ZrAl2Ga (I4/mmm) by GGA-PBEsol → elastic constant C13 45.47 GPa, elastic constant C33 212.7 GPa, elastic constant C44 88.18 GPa, Poisson's ratio (Hill average) 0.197, longitudinal speed of sound in a polycrystal 6.545 km/s, transverse speed of sound in a polycrystal 4.020 km/s